Computed values

[DFT-r2SCAN] Ti2HfO6(3 1 -1) surface [P2_1/c, No. 14]: ionization energy = 7.49 eV
[DFT-r2SCAN] W4GeSi7 [P4mm]: bulk modulus = 228 GPa
[DFT-r2SCAN] PtTiSi [F-43m, No. 216]: theoretical band gap = 1.09 eV
[DFT-r2SCAN] CdIn2GeN4 [Cmc21]: net moment = 0.00 μB/atom
[r2SCAN+rVV10] Bi2PbTl2 [I4mm, No. 107]: volume = 30.7 Å³/atom
[DFT-r2SCAN] SnFe7(3 2 1) surface [Im-3m, No. 229]: surface energy = 1.96 J/m2
[DFT-r2SCAN] InY3CN(10-12) surface [P6_3mc, No. 186]: surface energy = 1.18 J/m2
[DFT-r2SCAN] In16O17(1 0 8) surface [Amm2, No. 38]: surface energy = 0.64 J/m2
[Boltzmann equation in PET-MAD, on a structure that the potential relaxed and DFT didn't] Al2HgSiSb4 [I-42m, No. 121], temperature: 300: share of the lattice thermal conductivity that is tunnelling between modes at 300 K by the Boltzmann equation in a learned potential = 0.93 %, share of the heat-carrying phonons' scattering that is by four-phonon collisions at 300 K by the Boltzmann equation in a learned potential = 17.2 %, free path beyond which half of the heat is carried at 300 K by the Boltzmann equation in a learned potential = 135.0 nm, lattice thermal conductivity along a at 300 K by the Boltzmann equation in a learned potential = 6.48 W/(m K), lattice thermal conductivity along b at 300 K by the Boltzmann equation in a learned potential = 6.48 W/(m K), lattice thermal conductivity along c at 300 K by the Boltzmann equation in a learned potential = 5.43 W/(m K)
[DFT-HSE06] VMnKO4 [R-3, No. 148]: highest vibration at Γ, without the longitudinal shift, in HSE06 = 961 cm⁻¹, strength of the strongest infrared line in HSE06 = 2765 km/mol per formula unit, strength per volume of all the infrared lines in HSE06 = 43.59 km/mol per Å³, share of the strongest infrared line in the strength of all, in HSE06 = 57 %, frequency of the strongest infrared line in HSE06 = 729 cm⁻¹
[DFT-r2SCAN] YBi7Mo4O24 [P1]: bulk modulus = 52 GPa
[r2SCAN+U] NaCrSe2O6 [P3, No. 143]: volume = 13.9 Å³/atom
[DFT-r2SCAN] SnO2 [Pbca], temperature: 300: lattice thermal conductivity in its best direction at 300 K by the Boltzmann equation in r2SCAN = 20.16 W/(m K), mean lattice thermal conductivity with one isotope of each element at 300 K by the Boltzmann equation in r2SCAN = 19.93 W/(m K), share of the heat-carrying phonons' scattering that is by four-phonon collisions at 300 K by the Boltzmann equation in r2SCAN = 3.0 %, free path beyond which half of the heat is carried at 300 K by the Boltzmann equation in r2SCAN = 86.2 nm, lattice thermal conductivity along a at 300 K by the Boltzmann equation in r2SCAN = 17.99 W/(m K), lattice thermal conductivity along b at 300 K by the Boltzmann equation in r2SCAN = 20.16 W/(m K); vs experimental value: SnO2 (rutile, P42/mnm): thermal conductivity 55 W/(m K) (in the basal plane)
[HSE06, of the electrons alone, at long wavelengths] In5Ta5O4(CN2)F20 [P4/nmm]: refractive index = 1.660, birefringence = 0.331
[DFT-PBEsol] TlCs3I4 [Im-3m, No. 229], carriers: electrons, per-atom: 0.1: superconducting temperature with 0.1 electrons per atom = 2.3 K, superconducting temperature by anisotropic theory with 0.1 electrons per atom = 2.5 K, electron-phonon coupling λ with 0.1 electrons per atom = 0.97, logarithmic mean energy of the phonons that couple with 0.1 electrons per atom = 3.0 meV
[r2SCAN+rVV10] NbKTe2 [P2_1/m, No. 11]: energy of formation = -0.78 eV/atom
[r2SCAN+rVV10] GaNaGeAs2 [R3m, No. 160], temperature: 300: lattice thermal conductivity along c at 300 K by the Boltzmann equation in r2SCAN = 1.88 W/(m K)
[r2SCAN+rVV10] AlCdSbTe [Cc, No. 9]: density = 5.10 g/cm³, cohesive energy = 2.93 eV/atom
[Boltzmann equation in PET-MAD, on a structure that the potential relaxed and DFT didn't] CsAlSi16 [Fd-3m], temperature: 300: mean lattice thermal conductivity at 300 K by the Boltzmann equation in a learned potential = 9.86 W/(m K), lattice thermal conductivity in its best direction at 300 K by the Boltzmann equation in a learned potential = 9.86 W/(m K), lattice thermal conductivity in its worst direction at 300 K by the Boltzmann equation in a learned potential = 9.86 W/(m K), ratio of the best direction's lattice thermal conductivity to the worst's at 300 K by the Boltzmann equation in a learned potential = 1.00, mean lattice thermal conductivity with one isotope of each element at 300 K by the Boltzmann equation in a learned potential = 10.14 W/(m K), mean width of the phonons, as a share of their frequency, at 300 K by the Boltzmann equation in a learned potential = 0.47 %
[DFT-r2SCAN] AlAu5Cu4 [P4/m, No. 83]: volume = 14.8 Å³/atom
[DFT-r2SCAN] Tb2PS [R-3m, No. 166]: contrast of the reflectance between polarisations at 555 nm = 2 points
[DFT-r2SCAN] Tl2In2Ga2Te9 [P-4], (100) surface: surface energy = 0.17 J/m2
[DFT-r2SCAN] BAsO3 [Pna21]: bulk modulus = 12 GPa
[DFT-r2SCAN] BN (boron nitride) [P6_3/mmc, No. 194]: shear modulus = 92 GPa, Young's modulus = 224 GPa; vs experimental value: Young's modulus 33.9 GPa (hexagonal, ceramic, 297 K, hot-pressed, 97% BN, perpendicular to molding pressure); BN (cubic, F-43m): shear modulus 405 GPa (polycrystal, 298 K)
[r2SCAN+rVV10] K2In2BiSb [Cm] (remark: only rough, in a semimetal): ratio of the second-greatest to the greatest of the three principal plasma energies = 0.57
[DFT-r2SCAN] AlBeB4 [P6/mmm, No. 191]: energy of formation = 0.01 eV/atom
[DFT-r2SCAN] AgBr2 [P4/nmm]: width of the clear window above the lowest plasmon = 0.85 eV, width of the hyperbolic range of photon energy = 2.36 eV, chroma C* = 46, lightness L* = 82, redness a* = -13, yellowness b* = 44
[DFT-r2SCAN] SnLaSbO6 [P312, No. 149]: volume = 14.3 Å³/atom
[an optimally tuned hybrid] BeLiP [R3m, No. 160]: theoretical band gap = 2.05 eV
[linear response in r2SCAN] Ti2BN [Cmcm]: electron-phonon coupling λ = 0.37
[DFT-r2SCAN] CaV2O6 (calcium metavanadate) [C2/m, No. 12], (1 0 -1) facet: ionization energy = 6.85 eV
[DFT-HSE06] ScPSe4 [C2/m]: volume = 30.1 Å³/atom